DFT results

an O vacancy with added F near the interface of amorphous La2O3 on amorphous SiO2, 0.3 Å into the amorphous SiO2 from interface 1 | r²SCAN (remark: one site in one model; not checked against measurements) | binding energy relative to interstitial F 4.8 Å into amorphous SiO2, bound positive, Fermi level at the amorphous La2O3 valence band edge: 3.27 eV | Eb(F) referenced to F interstitial 4.8 Å inside a-SiO2, bound > 0, EF = midgap of a-La2O3: 3.12 eV
bare tetragonal SrTiO3(001), TiO2-ended, ordered monolayer of the amine C12H27N (R-NH2 → RNH2*, R = dodecyl), 4.95 molecules per nm², 3 per cell | optB88-vdW on rev-vdW-DF2 geometries (remark: not checked against measurements) | reaction energy per molecule relative to the uncoated surface and gas-phase molecules (negative = favorable): -2.45 eV
Mg diffusion along the coincidence interface of Cu(111) with N-terminated wurtzite AlN(000-1), domain-matched at 13:9 surface unit cells, 13.9° twist, AlN carrying strains of -2.2% and -2.2% | r²SCAN (remark: this method missed its lab check; an idealized interface; the cell's two interfaces act on each other across the thin layer) | activation enthalpy of diffusion in the [-101] direction, including any defect formation enthalpy: 1.30 eV | activation enthalpy of diffusion in the [1-21] direction, including any defect formation enthalpy: 1.30 eV | minimum activation energy over directions, referenced to bulk diffusion: -0.48 eV | activation energy of the triple product sδD_gb minus that of bulk diffusion (easiest direction): -2.39 eV
zincblende SiC, Cr substituting for Si, 3C polytype, charge 0, spin 1, about Td symmetry, nucleus: Cr with 4 C at 1.95 Å, part of the defect and with the most spin | PBEsol on HSE06 geometries | ∫(ρ↑ − ρ↓) dV over the atom's Voronoi cell: 1.945 electrons
amorphous Ga2O3 (a-Ga2O3), Ga atom (neighbours O at 1.86, 1.86 and 1.87 Å; H at 1.56 Å; nearest metal Ga at 2.96 Å; 1.56 Å from the defect) at an O vacancy holding one H (charge +1; as H on metal; the missing O was bonded to 3 Ga; nearest metals Ga at 1.9 Å, Ga at 2.2 Å, Ga at 2.2 Å, Ga at 3.2 Å and Ga at 3.4 Å) | r²SCAN (remark: not checked against measurements; a learned potential made the glass; without the cell's charged background, about 0.2 eV higher per unit of positive charge; with the core hole its sign may differ) | initial-state ΔBE(Ga 1s) vs. the Ga mean in the defect-free film: 0.20 eV | initial-state Ga 1s core-level binding energy shift relative to the same atom in the defect-free structure: -0.01 eV
splitting of CHCHCCHCHCHCC* into co-products CHCCHCHCHCC* and CH* on the (100) face of rhodium | harmonic transition-state theory on RPBE//rev-vdW-DF2 | log₁₀ of the forward rate constant kf (s⁻¹) at 200 °C: 1.3 | log₁₀ of the forward rate constant kf (s⁻¹) at 300 °C: 3.5 | log₁₀ of the forward rate constant kf (s⁻¹) at 400 °C: 5.0 | log10 of the reverse rate coefficient in s⁻¹ per surface site at 300 °C, for unit coverages of the reacting species: -2.0
reactant complex of the gas-phase ligand exchange Pt(CH3)2(cod) + Al(N(CH3)2)3 → Pt(N(CH3)2)(CH3)(cod) + Al(N(CH3)2)2(CH3), singlet; cod: 1,5-cyclooctadiene | ωB97X-D3(BJ) | entropy minus the summed entropies of the isolated reactants, all at 1 bar and 298 K: -184.8 J/(mol K) | q_Hirshfeld (first reactant fragment): 0.05 e
ordered PbZr0.5Ti0.5O3 (R3m), Nb substituting for Pb, Wyckoff 3a site, 9-fold coordinated by O, mean neighbour distance 2.77 Å | HSE (remark: a lower state may be missing) | highest stable charge state: 3 e
monoclinic HfO2, H–O complex (H_i–O_i), total magnetization (μB): 1 for q = -2, 0 for q = -3, metastable minimum for q = -3 | HISS (remark: one charge is never the lowest (negative U); the pair isn't bound at some charges; from an extrapolated curve; such values missed their lab check) | reorganization energy in charge state -3, from the optimized geometry of charge state -2: 3.50 eV
CdTe (F-43m) with In on 6.25% of the Cd sites (9.0×10²⁰ cm⁻³), periodic array of neutral dopants, at the undoped r2SCAN+rVV10 lattice, no spin-orbit coupling | TASK on r²SCAN geometries (remark: not checked against measurements) | calculated intrinsic band gap of the host material: 1.981 eV
amorphous In-Ga-Zn oxide (In:Ga:Zn = 3:1:1), O atom (bonded to 3 In and 1 Ga at 2.00 to 2.31 Å), defect-free, quenched sample 6 | HSE06 on r²SCAN geometries (remark: such values missed their lab check; a learned potential made the glass) | NQCC C_Q for ¹⁷O: 2.98 MHz
quartz (SiO2) (P3_221), Os substituting for Si, charge -1, spin 3/2, about C2 symmetry, nucleus: Os with 4 O at 1.93 to 1.94 Å, part of the defect and with the most spin | HSE | ∫(ρ↑ − ρ↓) dV over the atom's Voronoi cell: 2.266 electrons | s-projected spin magnetization within the atom's PAW sphere: 0.111 electrons | integrated p spin density inside the atomic PAW sphere: 0.024 electrons | d-orbital spin population in the atom's PAW sphere: 2.165 electrons | f-projected spin magnetization within the atom's PAW sphere: -0.006 electrons
ordered Hf0.5Zr0.5O2 (Pc), Mg–Si complex (Mg_Hf–Si_Hf), polar orthorhombic phase, Hf and Zr in alternate (001) planes, charge -1, spin 1/2, about C1 symmetry, nucleus: Hf with 7 O at 2.04 to 2.20 Å, 2.04 Å from the atom with the most spin | HSE (remark: this charge is never the stable one; the isotropic part lacks core polarization) | ¹⁷⁷Hf A-tensor eigenvalue of smallest magnitude: -25.2 MHz | hafnium-177 hyperfine interaction tensor eigenvalue with the middle absolute value: -26.4 MHz | ¹⁷⁷Hf principal hyperfine coupling constant (largest in magnitude): -27.2 MHz
amorphous InZnO_x (In/Zn = 5/1), O atom (bonded to 3 In; 3.54 Å from the defect) at an O vacancy (charge +2; the missing O was bonded to 4 In; nearest metals In at 2.3 Å, In at 2.7 Å, In at 2.7 Å, In at 2.8 Å and In at 3.4 Å) | HSE06 on r²SCAN geometries (remark: such values missed their lab check; a learned potential made the glass) | NQCC C_Q for ¹⁷O: 4.38 MHz
CH2NH adsorbed on η2-CuAl(001) terminated by Al and Cu (axes b < c < a) | rev-vdW-DF2 (remark: this method missed its lab check on binding energies) | free energy of adsorption with harmonic vibrational contributions at 200 °C and 10 Pa: -0.83 eV | free energy of adsorption with harmonic vibrational contributions at 300 °C and 10 Pa: -0.56 eV | free energy of adsorption with harmonic vibrational contributions at 400 °C and 10 Pa: -0.29 eV
bulk diffusion of W in Ru | RPBE (remark: the same calculation in r2SCAN missed its lab check) | energy barrier for migration of the pair formed by W on a Ru site and a Ru vacancy: 2.26 eV